{"compound": "low-cristobalite SiO2(101) carrying 4.9 single (Q³) SiOH groups per 100 Å²", "system": "reaction O-Si(SiCl3)Cl2* + OH → O-Si(SiCl3)Cl(OH)* + Cl (ligand's substitution by a radical; following O-H* + Si2Cl6 → O-Si(SiCl3)Cl2* + HCl; the grafted Si is bonded to one O of the surface; SiCl3 = trichlorosilyl), in-plane supercell area of 1.63 nm²", "method": "HSE06-D3(BJ)//r2SCAN+rVV10", "remark": "not checked against measurements; a barrierless path may exist", "E(TS) − E(adsorbed reactants) [eV]": 0.05, "saddle-point energy relative to the reactant asymptote [eV]": -0.08, "reverse barrier from the adsorbed products [eV]": 0.84, "effective barrier with desorption included (largest climb from any state to a later one along the reaction path) [eV]": 0.21}